Hf2NbWC4 (space group C2/m, monoclinic) by r²SCAN => length of lattice vector a 10.64 Å, b 3.185 Å, c-axis lattice parameter 5.514 Å, crystallographic density Dx 12.30 g/cm³, mean nearest-neighbour distance 2.235 Å, angle between the a and c axes of the conventional cell 99.92 °
Pb3P4 (space group P-43m) by HSE => calculated band gap Eg 0.57 eV
Au2SnBi (space group Pmmn) by rMS-RPBEl (remark: doubtful: it includes the strain energy of another functional's geometry) => E_form -0.17 eV per atom
Ru5CuAl6 (space group Cmmm) by vdW-DF3-opt1 => DOS within ~0.4 eV of EF 0.562 states/eV per atom
indium(I) selenide (space group Pn-3m, cubic) by HSE => calculated band gap Eg 0.30 eV
Cu6SnWSe8 (space group F-43m, cubic) by PET-OMAD-S (machine-learned potential) => lowest optical phonon frequency at Γ (imaginary shown as negative) 42.21 cm⁻¹
Ta2W3Mo4 (space group P-3m1) by GGA-PBEsol => atomic volume 15.9 A^3/atom
Al2TeS4 (space group C2/m, monoclinic) by PET-OMat-S+D3(BJ) (machine-learned potential) => G_Hill 16.52 GPa, E_VRH 40.49 GPa, Hill-averaged Poisson ratio 0.226
CrSO6 (space group P4/mmm, tetragonal) by GGA-PBEsol (remark: doubtful) => E_form -0.73 eV per atom
InBiS2 (space group R-3m, rhombohedral) by optPBE-vdW => DOS within ~0.2 eV of EF 0.151 states/eV per atom, Fermi-surface average of vF 10.63 10⁵ m/s
InGeS3 (space group C2/m, monoclinic), at 1 GPa by GW (G₀W₀@HSE06) => calculated band gap Eg 2.03 eV
Sc3Co2Ag3 (space group P-62m, hexagonal) by MS-PBEl => atomic volume 17.2 A^3/atom